DFT results

Compound; Theory; Remark; Result
SiGe3 covered by a-BaO; r2SCAN with hybrid band edges; "a learned potential made the glass; this method failed its lab check"; "electron tunneling barrier 1.298 eV; hole tunneling barrier 1.581 eV"
C2/m Hf2Te(001) on P-3m1 BaMg2P2(0001); r2SCAN+rVV10 with HSE06 band edges; this method failed a lab check: a barrier's change between two metals on one substrate; "n-type Schottky barrier height 0.40 eV; p-type Schottky barrier height 1.35 eV"
YAs/CdZnTe2(001) stack; r2SCAN with HSE06 band edges; "this method failed a lab check: a barrier's change between two contacts on one III–V crystal; this method failed a lab check: a barrier's change between two nitrides or other such compounds on Si or Ge"; "n-type Schottky barrier height 1.18 eV; p-type Schottky barrier height 0.30 eV"
Im-3m Na(110) on Pnma YCrO3(100); r2SCAN+rVV10 with HSE06 band edges; this method failed a lab check: a barrier's change between two metals on one substrate; "n-type Schottky barrier height 1.90 eV; p-type Schottky barrier height 2.54 eV"
Nb3In/SiGe(110) stack; r2SCAN with HSE06 band edges; this method failed its lab check; "n-type Schottky barrier height 0.61 eV; p-type Schottky barrier height 0.43 eV"
Nb/BP(001) stack; r2SCAN with HSE06 band edges; "this method failed a lab check: a barrier's change between two contacts on one III–V crystal; this method failed a lab check: a barrier's change between two nitrides or other such compounds on Si or Ge"; "n-type Schottky barrier height 0.73 eV; p-type Schottky barrier height 1.21 eV"
tetragonal Cu2CdSiTe4(001) with a cubic HoTl(100) overlayer; r2SCAN+rVV10 with HSE06 band edges; "this method failed a lab check: a barrier's change between two metals on one substrate; 4f levels left out"; "n-type Schottky barrier height 0.75 eV; p-type Schottky barrier height 0.39 eV"
4H-SiC covered by a-Ta0.8Ga0.2O2.3; r2SCAN with hybrid band edges; "a learned potential made the glass; this method failed a lab check: barrier for electrons"; electron tunneling barrier 0.434 eV
bixbyite Lu2O3(110) with a TaN(10-10) [P-6m2] overlayer; r2SCAN+rVV10 with HSE06 band edges; this method failed a lab check: a barrier's change between two metals on one substrate; "n-type Schottky barrier height 2.02 eV; p-type Schottky barrier height 3.70 eV"
NbGe2/AlAs(001) stack; r2SCAN with HSE06 band edges; "this method failed a lab check: a barrier's change between two contacts on one III–V crystal; this method failed a lab check: a barrier's change between two nitrides or other such compounds on Si or Ge"; "n-type Schottky barrier height 0.83 eV; p-type Schottky barrier height 1.16 eV"
Pnma Co2Si(001) on Fm-3m MgO(100); r2SCAN+rVV10 with HSE06 band edges; this method failed a lab check: a barrier's change between two metals on one substrate; "n-type Schottky barrier height 3.68 eV; p-type Schottky barrier height 3.02 eV"
ScP/Ge(001) stack; r2SCAN with HSE06 band edges; this method failed its lab check; "n-type Schottky barrier height 0.55 eV; p-type Schottky barrier height 0.10 eV"